{"compound": "NiPt9Ta2", "space_group": "P4/mmm", "system": "neutral Ta vacancy (V_{Ta}), 24 atoms per supercell, pure elements as reference", "method": "r2SCAN", "formation energy [eV]": 3.3}
{"compound": "C5Hf6N3Ta2", "space_group": "Pm", "system": "neutral Hf vacancy (V_{Hf}) (site 6 of 6), 32 atoms per supercell, pure elements as reference", "method": "SOGGA", "remark": "doubtful: it includes the strain energy of another functional's geometry", "formation energy [eV]": 7.1}
{"compound": "Li2PdSb", "space_group": "F-43m", "system": "neutral Pd vacancy (V_{Pd}), 32 atoms per supercell, pure elements as reference", "method": "r2SCAN+D3(BJ)", "formation energy [eV]": 1.5}
{"compound": "La2Ir4ZnGe3", "space_group": "P-4m2", "system": "neutral N interstitial, 30-atom cell, from the pure elements", "method": "LDA", "remark": "doubtful: it includes the strain energy of another functional's geometry", "formation energy [eV]": 0.1}
{"compound": "SSe2Zn3", "space_group": "Cm", "system": "neutral Se vacancy (V_{Se}) (site 4 of 4), 36 atoms per supercell, pure elements as reference", "method": "PBEsol", "formation energy [eV]": 3.3}
{"compound": "SSn3Zr5", "space_group": "P63/mcm", "system": "neutral Zr vacancy (V_{Zr}) (8-fold site), 36 atoms per supercell, pure elements as reference", "method": "r2SCAN+SOC", "remark": "doubtful: it includes the strain energy of another functional's geometry", "formation energy [eV]": 2.7}
{"compound": "As2In3P", "space_group": "Cm", "system": "neutral native In interstitial (In_{i}), 36 atoms per supercell, pure elements as reference", "method": "vdW-DF3-opt1", "remark": "doubtful: it includes the strain energy of another functional's geometry", "formation energy [eV]": 1.7}
{"compound": "TlHfS2F", "space_group": "P21/m", "system": "neutral S vacancy (2-fold site), 30-atom cell, from the pure elements", "method": "HSE06", "formation energy [eV]": 4.1}
{"compound": "WMoGe2Si2", "space_group": "P4/mmm", "system": "neutral Si-on-Mo antisite, 24-atom cell, from the pure elements", "method": "r2SCAN", "formation energy [eV]": 5.2}
{"compound": "La2LiO6Re", "space_group": "P21/c", "system": "neutral Re vacancy (V_{Re}), 40 atoms per supercell, pure elements as reference", "method": "r2SCAN", "remark": "doubtful", "formation energy [eV]": 2.7}
{"compound": "ordered HfSe1.5Te0.5", "space_group": "Cm", "system": "neutral Cu interstitial (Cu_{i}), 36 atoms per supercell, pure elements as reference", "method": "PET-OMAD-S+D3(BJ) (machine-learned potential)", "formation energy [eV]": 0.4}
{"compound": "Ag2AlCa5", "space_group": "Fmmm", "system": "neutral Al vacancy (V_{Al}), 32 atoms per supercell, pure elements as reference", "method": "r2SCAN", "formation energy [eV]": 1.1}
{"compound": "CdPb6Te7", "space_group": "I4/mmm", "system": "neutral Te vacancy (V_{Te}) (site 2 of 4), 28 atoms per supercell, pure elements as reference", "method": "AM05", "remark": "doubtful: it includes the strain energy of another functional's geometry", "formation energy [eV]": 1.9}
{"compound": "Cl5InLa4", "space_group": "P-1", "system": "neutral native Cl interstitial (Cl_{i}), 30 atoms per supercell, pure elements as reference", "method": "SG4", "remark": "doubtful: it includes the strain energy of another functional's geometry", "formation energy [eV]": -2.9}
{"compound": "S4Se2TaW2", "space_group": "Cm", "system": "neutral S vacancy (V_{S}) (site 2 of 4), 27 atoms per supercell, pure elements as reference", "method": "BEEF-vdW", "remark": "doubtful: it includes the strain energy of another functional's geometry", "formation energy [eV]": 3.0}
{"compound": "AgBaGaMg2", "space_group": "I4mm", "system": "neutral Ga-on-Ag antisite (Ga_{Ag}), 25 atoms per supercell, pure elements as reference", "method": "MS-B86bl", "remark": "doubtful: it includes the strain energy of another functional's geometry", "formation energy [eV]": -0.4}
{"compound": "Al2Ga2NP3", "space_group": "R3m", "system": "neutral P vacancy (V_{P}) (next to 1 Al and 3 Ga), 32 atoms per supercell, pure elements as reference", "method": "PBEsol", "formation energy [eV]": 2.8}
{"compound": "TiCo4Pt", "space_group": "F-43m", "system": "neutral Co vacancy, 24-atom cell, from the pure elements", "method": "PBEsol", "remark": "doubtful", "formation energy [eV]": 1.0}
{"compound": "AuY3Zn2", "space_group": "P4/mmm", "system": "neutral Au vacancy (V_{Au}), 24 atoms per supercell, pure elements as reference", "method": "mBEEF", "remark": "doubtful: it includes the strain energy of another functional's geometry", "formation energy [eV]": 2.6}
{"compound": "HfPtS6Sn", "space_group": "P3m1", "system": "neutral S vacancy (V_{S}) (site 1 of 6), 36 atoms per supercell, pure elements as reference", "method": "PET-MAD-S 1.6+D3(BJ) (machine-learned potential)", "formation energy [eV]": 2.9}
{"compound": "In3N7Sc4", "space_group": "Immm", "system": "neutral Sc vacancy (V_{Sc}) (site 2 of 2), 28 atoms per supercell, pure elements as reference", "method": "PET-OMat-S (machine-learned potential)", "formation energy [eV]": 8.5}
{"compound": "C2Hf4N3Nb", "space_group": "Cm", "system": "neutral Hf vacancy (V_{Hf}) (site 4 of 4), 30 atoms per supercell, pure elements as reference", "method": "mBEEF", "remark": "doubtful: it includes the strain energy of another functional's geometry", "formation energy [eV]": 3.6}
{"compound": "Y2CuSe", "space_group": "P21/m", "system": "neutral Y interstitial, 32-atom cell, from the pure elements", "method": "AM05", "remark": "doubtful: it includes the strain energy of another functional's geometry", "formation energy [eV]": 3.1}
{"compound": "Al2CuNi2", "space_group": "R3m", "system": "neutral Cu vacancy (V_{Cu}), 35 atoms per supercell, pure elements as reference", "method": "BEEF-vdW", "remark": "doubtful: it includes the strain energy of another functional's geometry", "formation energy [eV]": 1.1}